r²SCAN+rVV10 run on C2/m Nb2Se(100) on F-43m ZnS(110) finished: shortest film–substrate distance = 2.45 Å, potential step due to the interface dipole = -0.758 eV
r²SCAN+rVV10 run on film of cubic NbC(100) on zinc-blende BeTe(100), coincidence cell 2 finished: shortest film–substrate distance = 1.76 Å, potential step due to the interface dipole = -1.15 eV
r²SCAN+rVV10 run on film of fcc Au(110) on rhombohedral CsGeI3(11-20), coincidence cell 2 finished: shortest film–substrate distance = 2.49 Å, potential step due to the interface dipole = -0.351 eV
r²SCAN+rVV10 run on film of rhombohedral PdCoO2(0001) on rhombohedral Al2O3(0001) finished: shortest film–substrate distance = 2.29 Å, potential step due to the interface dipole = 1.58 eV